Simulation summary

r²SCAN+D3(BJ) gives antimony(III) telluride in R-3m, No. 166 ((0001) in-plane biaxial strain of -1%) a calculated band-gap energy of 0.35 eV. In experiments on unstrained Sb2Te3 (tetradymite, R-3m), the band gap is 0.3 eV (298 K).

DFT-PBEsol gives AlTaTi2C2 in P6_3/mmc, No. 194 (-3.6% biaxial strain parallel to (0001), zero out-of-plane strain) a calculated band-gap energy of 0.00 eV.

DFT-PBEsol gives lithium bismuthate in R-3c, No. 167 ((0001) in-plane biaxial strain of -3%) a unit cell dimension a of 5.242 Å, a c-axis lattice parameter of 14.65 Å, a ρ_calc of 7.541 g/cm3, an average nearest-neighbor distance of 1.893 Å, a min. Li–1NN distance of 1.842 Å and a longest center-to-vertex distance in the Li coordination polyhedron of 1.842 Å.

SevenNet-l3i5 (machine-learned potential) gives SnPb4Se5 in I4/mmm, No. 139 ((001) in-plane biaxial strain of +1.2%) an E(ε) − E(0) of 2.930 meV atom⁻¹ and a direction-averaged in-plane stress σ_ip (positive for tension) of 1.281 GPa.

PET-OMat-S (machine-learned potential) predicts that Zr2N in P4_2/mnm, No. 136 (-4.5% biaxial strain parallel to (001), zero out-of-plane strain) has an E(ε) − E(0) of 92.00 meV atom⁻¹ and a direction-averaged in-plane stress σ_ip (positive for tension) of -23.56 GPa.

DFT-r2SCAN predicts that In5GaSb6 in C2/m (at 1 GPa) has a unit cell dimension a of 13.25 Å, a lattice constant b of 6.036 Å, a c-axis lattice parameter of 8.577 Å, a ρ_calc of 7.035 g/cm3, an average nearest-neighbor distance of 2.946 Å and a min. Sb–1NN distance of 2.866 Å.

MACE-MPA-0 (machine-learned potential) gives Co3TiHfGeSi3 in Pm, No. 6 (remark: doubtful: it relaxed to a cell whose proportions differ from the given one's by over 8%) a cell volume per atom of 13.6 A^3/atom.

rev-vdW-DF2 gives MnPS3 in C2/m (+3.6% shear strain between [010] and [100]) a magnetic moment per atom of 0.00 μ_B/atom.

PW91 predicts that Al9Ir2 in P2_1/c, No. 14 has a D(E) averaged from about 0.4 eV below to about 0.4 eV above E_F of 0.223 states/eV per atom.

DFT-r2SCAN predicts that WNbCSi in R3m (+2.4% biaxial strain in the (0001) plane) has a unit cell dimension a of 3.205 Å, a c-axis lattice parameter of 18.71 Å, a ρ_calc of 9.488 g/cm3, an average nearest-neighbor distance of 2.280 Å, a min. Si–1NN distance of 2.653 Å and a longest center-to-vertex distance in the Si coordination polyhedron of 3.205 Å.

DFT-PBEsol predicts that NiRhCo in P3m1 (remark: doubtful) has a formation energy per atom of 0.08 eV per atom.

HSE06@PBE predicts that a two-dimensional crystal of HfSeS has a calculated band-gap energy of 1.53 eV.